Calculated properties

Crystal & Space group & Case & Method & Remark & Result & measured \\
\hline
LuNi$_{2}$Si$_{2}$ & I4/mmm, tetragonal & -2% biaxial strain in the (001) plane & DFT-r2SCAN & without LO-TO splitting & maximum zone-center phonon frequency (no LO-TO splitting) 426 cm-1 & - \\
CrTaN2 & P4/mmm & spins alternating (001) planes & DFT-PBE & - & unit-cell edge length a 3.065 angstrom; length of lattice vector c 4.257 angstrom; ρ 10.84 g/cm³; average nearest-neighbor distance 2.128 angstrom & - \\
ordered Ta$_{0.5}$Nb$_{0.5}$As$_{0.5}$P$_{0.5}$ & Imm2, orthorhombic & - & BLYP & - & mean density of states in a window of roughly ±0.2 eV centred on E$_{F}$ 0.153 states/eV per atom; Fermi-surface average of v$_{F}$ 3.341 10⁵ m/s & - \\
Cs$_{2}$PNO$_{6}$ & Pm, monoclinic & +1% biaxial strain in the (100) plane & DFT-PBEsol & - & calculated lowest direct band-gap energy E$_{dir}$ 3.025 eV & - \\
TiV$_{2}$NbO$_{8}$ & Pm, monoclinic & -2% biaxial strain in the (010) plane & DFT-PBEsol & - & calculated bandgap 0.00 eV & - \\
Zn$_{2}$In$_{2}$O$_{5}$ & P6$_{3}$/mmc, hexagonal & - & SevenNet-0 (machine-learned potential) & - & V/N 13.5 A^3/atom & - \\
MoP & P6$_{3}$/mmc, hexagonal & - & DFT-PBE & - & mean density of states in a window of roughly ±0.2 eV centred on E$_{F}$ 0.426 states/eV per atom & - \\
GeTi3C3Sn & P3m1 & - & rVV10 & - & mean density of states in a window of roughly ±0.2 eV centred on E$_{F}$ 0.576 states/eV per atom & - \\
RhCoCuNi & Cm, monoclinic & - & DFT-PBE & - & ρ 9.699 g/cm³; average nearest-neighbor distance 2.504 angstrom; unit-cell edge length a 8.442 angstrom; lattice parameter b 10.26 angstrom; length of lattice vector c 6.146 angstrom; conventional unit cell angle β 133.1 ° & - \\
ordered W$_{0.25}$Mo$_{0.75}$ & R$\bar{3}$m, rhombohedral & +2.4% uniaxial strain along [1-100], other dimensions held & PET-MAD-S 1.6 (machine-learned potential) & - & strain energy E$_{s}$ 9.271 meV atom⁻¹; axial stress under uniaxial loading (tensile positive) 7.617 GPa & - \\
Nb3Au & Pm-3n & -3% uniaxial strain along [111], other dimensions held & DFT-PBEsol & doubtful: the average over energy may be far from the value at the Fermi level itself, and can even change the other way & mean density of states in a window of roughly ±0.2 eV centred on E$_{F}$ 1.305 states/eV per atom & - \\
TiMoSi$_{4}$ & F222, orthorhombic & +1% uniaxial strain along [100] & MACE-MPA-0 (machine-learned potential) & - & V/N 13.8 A^3/atom & - \\
ordered In$_{0.5}$Ga$_{0.5}$S$_{0.25}$Se$_{0.75}$ & - & two-dimensional (2D) nanosheet & DFT-PBEsol & - & formation energy from the elements -0.53 eV atom⁻¹ & - \\
InGaO$_{3}$ & R$\bar{3}$, rhombohedral & at 8 GPa & DFT-PBEsol & - & hole effective mass (harmonic mean over directions) 2.507 m₀ & - \\
ordered Si$_{0.5}$Ge$_{0.5}$ & Pmma, orthorhombic & - & SCAN & - & frequency of the lowest Γ-point optical mode (negative values denote imaginary frequencies) 116.1 cm-1 & - \\
ordered Ba$_{3}$Sn$_{0.5}$Si$_{0.5}$O$_{5}$ & I$\bar{4}$2m, tetragonal & - & rigid-ion Morse (force field) & - & frequency of the lowest Γ-point optical mode (negative values denote imaginary frequencies) 57.14 cm-1 & - \\
tetragonal ZrOS & P4/nmm & +2% biaxial strain in the (001) plane & DFT-PBE & doubtful & average high-frequency dielectric constant 10.31; directionally averaged long-wavelength refractive index 3.212 & - \\
ordered Sn$_{0.75}$Ge$_{0.25}$Te$_{0.75}$Se$_{0.25}$ & R3m, rhombohedral & -3% biaxial strain in the (0001) plane & PET-OMat-S (machine-learned potential) & - & V/N 31.0 A^3/atom & - \\
Y3AsSe3 & R3m & - & DFT-PBEsol & - & V/N 23.1 A^3/atom & - \\
beta-NaS & - & -0.5% uniaxial strain along [0001] & DFT-PBE & doubtful & average high-frequency dielectric constant 4.080; directionally averaged long-wavelength refractive index 2.020 & - \\
GaN & - & - & DFT-PBE & - & calculated lowest direct band-gap energy E$_{dir}$ 1.741 eV & band gap = 3.39 eV (300 K) \\
CrFeCl4 & Cm & -2.4% biaxial strain in the (001) plane & DFT (LDA) & - & mean density of states in a window of roughly ±0.2 eV centred on E$_{F}$ 0.701 states/eV per atom; spin polarisation of the electronic states near the Fermi level -15.30 %; maximum local spin moment 3.620 Bohr magnetons; strain energy E$_{s}$ 7.274 meV atom⁻¹; mean biaxial stress (tension positive) -2.473 GPa & - \\
Co$_{4}$N & Pm$\bar{3}$m, cubic & - & DFT-PBEsol & - & net magnetic moment μ 1.23 μ_B/atom & - \\
H4NF & P63mc & +6.75% shear strain between [1-100] and [0001] & DFT-PBEsol & - & calculated bandgap 6.24 eV & - \\
L12 Pd$_{3}$Fe & - & -2.4% biaxial strain in the (001) plane & MEAM (force field) & - & V/N 14.0 A^3/atom & - \\
InSe & - & two-dimensional (2D) nanosheet & DFT-PBEsol & - & ionization energy 6.02 eV & - \\
MgZn$_{2}$O$_{3}$ & I$\bar{4}$m2, tetragonal & +1% biaxial strain in the (100) plane, other dimensions held & DFT-PBEsol & - & static dielectric constant κ 8.6 & - \\
PtTe$_{2}$ & P$\bar{3}$m1, trigonal & -1% biaxial strain in the (10-10) plane & DFT-PBE & - & frequency of the lowest Γ-point optical mode (negative values denote imaginary frequencies) 99.23 cm-1 & - \\
GaTe & - & two-dimensional (2D) nanosheet, +2% biaxial strain in its plane & DFT-r2SCAN & - & ionization energy 5.45 eV & - \\
Sn2Ge3SiN8 & Cm & - & DFT-PBEsol & - & hole effective mass (harmonic mean over directions) 0.843 m₀ & - \\
YAuO$_{2}$ & P6$_{3}$/mmc, hexagonal & -1.5% biaxial strain in the (0001) plane & HSE06@PBE & - & calculated bandgap 3.50 eV & - \\
ordered PbHf$_{0.5}$Zr$_{0.5}$O$_{3}$ & P4/mmm, tetragonal & - & DFT-PBE & doubtful: it includes the strain energy of another functional's geometry & formation energy from the elements -2.51 eV atom⁻¹ & - \\